{"formula": "zinc-blende MnSe", "sg": "F-43m", "xc": "r²SCAN+rVV10", "largest site-resolved magnetic moment [μ_B]": 4.23, "μ_0M [T]": 0.00, "magnetic energy difference ΔE = E_other − E_FM (lowest-energy other order) [meV per magnetic atom]": -149}
{"formula": "titanium vanadium iron silicide (TiVFe4Si2)", "sg": "P4/mmm, No. 123", "xc": "r2SCAN", "largest site-resolved magnetic moment [μ_B]": 0.86, "μ_0M [T]": 0.00, "absolute DOS spin polarization at E_F [%]": 0.00, "magnetic energy difference ΔE = E_other − E_FM (lowest-energy other order) [meV per magnetic atom]": -28}